Computed values

When the H-Al pair (Hᵢ–Al(Hf)) in monoclinic hafnium oxide (space group P2₁/c, #14) (charge +1, spin 1/2, about C1 symmetry, nucleus: H with 1 O at 0.97 Å, part of the defect, 3.09 Å from the atom with the most spin) is calculated with PBEsol on HSE06 geometries (remark: a lower, rearranged state exists), the isotropic component of the ¹H hyperfine tensor is -0.59 MHz, the axial component b of the ¹H hyperfine tensor (with A∥ = a + 2b) is 1.59 MHz and the spin-up minus spin-down electron count in the atom's Voronoi cell is 0.001 electrons.
We ran HSE06 on La substituting for Hf in ordered Hf₀.₅Zr₀.₅O₂ (space group Pc, #7) (polar orthorhombic phase, Hf and Zr in alternate (001) planes, charge +1, spin 1, about C1 symmetry, nucleus: O with 1 O at 2.08 Å, 2 Hf at 2.20 to 2.26 Å and 2 Zr at 2.21 to 2.32 Å, 6.37 Å from the atom with the most spin) (remark: a lower, rearranged state exists; the defect's images may have set the spin's place) and found that its ¹⁷O principal hyperfine coupling constant (smallest in magnitude) is -2.58 MHz, its intermediate-magnitude principal value of the ¹⁷O hyperfine tensor is -2.75 MHz, its principal component of A(¹⁷O) with the largest absolute value is -98.8 MHz and its core-polarization contribution to the ¹⁷O isotropic hyperfine coupling constant is 27.4 MHz.
We ran scalar-relativistic LDA on an isolated pair of neutral Ar and Sb atoms (lowest electronic state found, head-on collision, by centre-of-mass energy) (remark: not checked against measurements) and found that its minimum approach distance at an energy of 1000 eV is 0.594 Å and its minimum approach distance at an energy of 3000 eV is 0.4005 Å.
We ran harmonic transition-state theory on optB88-vdW//rev-vdW-DF2 on H loss from BH₂N(C(CH₃)(NCH₃))(CH₃)* to give BHN(C(CH₃)(NCH₃))(CH₃)* + H* on the Cu(111) facet (remark: the same calculation in rev-vdW-DF2 missed its lab check on barriers) and found that its base-10 logarithm of the forward reaction rate constant in s⁻¹ at 200 °C is 5.9, its base-10 logarithm of the forward reaction rate constant in s⁻¹ at 300 °C is 7.3, its base-10 logarithm of the forward reaction rate constant in s⁻¹ at 400 °C is 8.2, its common logarithm of the rate constant of the back reaction in s⁻¹ per site, at 300 °C and unit coverages is 11.0 and its log₁₀ of the surface reaction probability per collision from the gas phase at 300 °C is -1.7.
When COS on p(2×2)-O/Ru(0001), 0.25 ML O in hcp hollows (coverage 0.99 × 10¹⁴ cm⁻², molecular state) is calculated with r²SCAN+rVV10 (remark: partly dissociated, with a bond stretched by over 18%; at best metastable, as a reacted form is lower in r2SCAN+rVV10), the surface deformation energy is 0.34 eV, the adsorbate deformation energy is 2.74 eV, the interaction term of the adsorption energy, with adsorbate and surface in their deformed geometries is -4.96 eV, the E_ads,nl (nonlocal dispersion part of the adsorption energy) is -0.43 eV, the adsorption-induced change in zero-point energy is 0.00 eV and the highest harmonic wavenumber of the adsorbate is 1418 1/cm.
We ran PBEsol ΔSCF on r²SCAN+rVV10 geometries on a C atom (in a molecule with no bond to the surface; bonded to H, 2 C and Ru; C-C 1.41 to 1.42 Å, C-Ru 2.22 Å; one of 6 alike) of intact adsorbed (benzene)(1,3-cyclohexadiene)ruthenium on α-cristobalite SiO2(101) with 4.9 single silanols per nm² (coverage 0.61 per nm²) (remark: not checked against measurements) and found that its core-level C 1s binding-energy shift (relative to C bonded to H, 2 C and Ru in gaseous Ru(C6H6)(chd), 1.41, 1.42 and 2.24 Å from its heavy neighbours) is 0.07 eV.
We ran DD-RSH-CAM on interstitial W in ZrSiO4 (space group I41/amd) (remark: a lower state may be missing; this method missed its lab check on levels) and found that its PL band width W(300 K) for hole capture by the +2 state is 0.69 eV.
We ran HSE06 on r²SCAN geometries on an O atom (neighbours Ga at 1.88 Å (which has 5 O), Zn at 1.92 Å (4 O), Zn at 1.95 Å (4 O); 3.46 Å from the defect) at an O vacancy (charge +1; the missing O was bonded to 1 Ga and 2 Zn; nearest metals Zn at 1.8 Å, Zn at 2.6 Å, Ga at 3.5 Å, Zn at 3.6 Å and Zn at 3.6 Å) in a-InGaZnO₄ (remark: a learned potential made the glass; it may ionize in a larger cell; this form is never the stable one in HSE06) and found that its s-like net spin within the atom's PAW radius is 0.009 electrons and its atomic p spin population (PAW sphere) is 0.065 electrons.